Calculated properties

Within PBEsol, InAl2B2N5 [Imm2] (-1.5% uniaxial strain along [001]) is found to have a volume of 9.1 A^3/atom.

AlIn2AuO6 [P-1] was studied in HSE06 (remark: doubtful), where its hole effective mass (harmonic mean over directions) equals 1.790 m_0.

Within HSE06, Ba2Mg3In [R-3m] is found to have a lowest optical-branch frequency at the BZ center (negative for an imaginary mode) of 74.66 cm⁻¹.

Sr3Ga4 [Immm] was studied in HSE06, where its enthalpy of formation equals -0.46 eV per atom.

NaAlSe2 [P-3m1] was studied in RPA@r2SCAN, where its enthalpy of formation equals -1.26 eV per atom.

Within vdW-DF3-opt1, Pt5GaP [P4/mmm] is found to have an electronic density of states near the Fermi level (within about 0.2 eV) of 0.151 states/eV per atom.

TiRhAu [C2/c] was studied in SG4, where its enthalpy of formation equals -0.55 eV per atom.

Ca4N2ClI [P-6m2] (-3% uniaxial strain along [11-20]) was studied in HSE06, where its lowest optical-branch frequency at the BZ center (negative for an imaginary mode) equals 60.01 cm⁻¹.

ordered ZrTiGe0.5Si0.5 [P4mm] (+2% biaxial strain in the (001) plane, other dimensions held) was studied in r²SCAN, where its average nearest-neighbor distance equals 2.752 Å, its shortest Ti–X distance (X in the first shell) equals 2.697 Å and its longest center-to-vertex distance in the Ti coordination polyhedron equals 2.750 Å.

HfRh2Zn [Fm-3m] was studied in HISS, where its electronic density of states near the Fermi level (within about 0.2 eV) equals 0.096 states/eV per atom.

SrIrAl4Si2 [P4/mmm] was studied in HSE06, where its volume equals 18.4 A^3/atom.

Within r²SCAN, CaCd2ZnS4 [R3m] is found to have an electron effective mass m* of 0.20 m_0.